Calculations on the second transition state in the aqueous cleavage of the In-O bond of In(OH)2(H2O)-OIn(OH)2(H2O) (a cluster model of In2O3) by HF2⁻ with NH4⁺ (3 further explicit waters, etchant at 1 mol/L, its parts already together, a path on which the metal first binds the new group; at this point: In-F forms) with B3LYP-D4/C-PCM yield a In-O distance (bond to the leaving group) of 2.127 Å, a magnitude of the imaginary frequency of 82 cm-1, a In-F distance (forming bond) of 2.662 Å and an angle between the forming bond and the bond to the leaving group of 69 degrees. With ωB97X-D3(BJ), we obtain for the gas-phase proton-transfer reaction In(OH)Cl2 + H2O → In(OH)2Cl + HCl a In-O distance (new bond in the first product) of 1.96 Å, a In-O Mayer bond order (new bond in the first product) of 1.07, a Hirshfeld charge on the In in the first product of 0.78 e, a H-Cl distance (new bond in the second product) of 1.28 Å and a H-Cl Mayer bond order (new bond in the second product) of 0.99. With ωB97X-D3(BJ), we obtain for the protonolysis channel of the gas-phase InF3 + CH3C(O)OH reaction leading to In(CH3C(O)O)F2 + HF a In-O distance (new bond in the first product) of 2.15 Å, a In-O Mayer bond order (new bond in the first product) of 1.04, a Hirshfeld charge on the In in the first product of 0.88 e, a H-F distance (new bond in the second product) of 0.93 Å and a H-F Mayer bond order (new bond in the second product) of 0.97.